First-principles data

Fe2O3 (P-31c) by r2SCAN+U => heat of formation -1.63 eV atom⁻¹ [lab value: Fe2O3 (hematite, R-3c): formation enthalpy = -196.5 kcal/mol, or -1.704 eV/atom (298 K)]
KTaB2O6 (Cm) by r²SCAN => mean atomic volume 13.8 A^3/atom
SrSmCuSe3 (Cmcm) by GGA-PBE => ρ_calc 5.83 g/cm^3, E_hull (compound itself excluded from the hull) -36 meV per atom
Fe4As (R-3m) by r²SCAN => largest site-resolved magnetic moment 2.77 μB, spontaneous magnetization 2.01 T, spin polarization ratio at the Fermi energy (absolute value) 28 %, energy gain of the FM state over the most stable alternative spin configuration 93 meV per magnetic atom
ZrV2N2 (P21212), no spin by GGA-PBE => mean atomic volume 11.3 A^3/atom
Cu3PS4 (copper(I) tetrathiophosphate) (Pmn21) by r²SCAN => −ΔE_rxn for O2 uptake 4.91 eV per molecule, O2 uptake by weight in the first reaction step 12.6 %
AgSeS3 (C2) by GGA-PBE => ρ_calc 3.14 g/cm^3, E_hull (compound itself excluded from the hull) 73 meV per atom, cohesive energy (E_coh) 2.82 eV atom⁻¹
ZnBe5N4 (P-3m1) by r²SCAN => heat of formation -0.94 eV atom⁻¹